Crystal	Space group	System	expt.	Theory	Remark	CBM effective mass [m0]
MgCd₃Te₄	P4̄3m	-	-	SCAN	-	0.11
CaZnAs	C2/m	-	-	DFT-HSE06	-	0.37
BaAl₂S₂Se₂	Cccm	-	-	DFT-PBEsol	doubtful	0.62
CdBe₂SeS₂	Cc	-	-	DFT-r2SCAN	-	0.43
Cu₂AlBSe₄	I4̄	-	-	r2SCAN+D3(BJ)	-	0.16
ZnAs₂	Pna2₁	-	ZnAs2 (monoclinic, P21/c): electron mass 0.35 m_e	DFT-PBEsol	-	0.46
Ga2Al3AsSb4	Cm	-	-	r2SCAN+D3(BJ)-ATM	doubtful	0.17
K2Pd3Te4	Fmmm	-	-	r2SCAN+SOC	-	0.44
NaLi3N12	C2/m	-	-	DFT-r2SCAN	-	1.25
Sn₃Se₂S₄	P1̄	-	-	DFT (LDA)	doubtful	0.37
AgZnPS₄	I4̄	-	-	LMBJ	-	2.06
YGaSe₂	R3̄m	-	-	DFT-r2SCAN	-	0.57
Cs₂CaClI₃	Immm	-	-	r2SCAN+D3(BJ)	-	0.36
Cs₂GeBr₄ClI	I4mm	-	-	DFT-PBEsol	-	0.28
CsRb₃Ge₂Cl₆Br₂	Amm2	-	-	DFT-PBEsol	doubtful	0.23
BaGeAs2	I-42d	-	-	r2SCAN+D3(BJ)-ATM	-	0.33
GaAl₇Sb₄As₄	Pmm2	-	-	DFT-PBEsol	-	0.10
CsTaAs2O8	C2/m	-	-	DFT-PBEsol	doubtful: two programs disagree under PBEsol	0.97
TiSiC₂	R3m	-	-	DFT-r2SCAN	-	0.83
CuAgHgSiS₄	Pc	-	-	DFT-PBEsol	-	0.14
Sc₅CuSe₅S₃	Cm	-	-	DFT-r2SCAN	doubtful: the result may have an error that comes from the set-up or the analysis	0.63
K2FeNiCl6	C2	-	-	DFT-r2SCAN	-	3.94
WMoSeTe3	Pmn21	-	-	DFT-HSE06	-	0.54
Ca₆MoWO₁₂	R3̄	-	-	DFT-r2SCAN	doubtful	4.35
Pb₄S₂TeSe	-	two-dimensional structure	-	DFT-r2SCAN	-	0.22
Sr2SiO4	P21/m	-	-	r2SCAN+D3(BJ)	-	0.47
CaCdI₄	C2/m	two-dimensional structure, 1 layer	-	HSE06+D3	-	0.43
CdHgMg₄S₄Se₂	Pm	-	-	AK13	-	0.40
HfTiSnS₆	Cm	two-dimensional structure, 2 layers	-	r2SCAN+D3(BJ)	-	0.58
MgHgS₂	R3̄m	-	-	DFT-r2SCAN	-	0.29
MoWO4F4	C2/m	-	-	rev-vdW-DF2	doubtful	0.90
MgZnHf₄O₁₀	Amm2	-	-	DFT-r2SCAN	-	0.53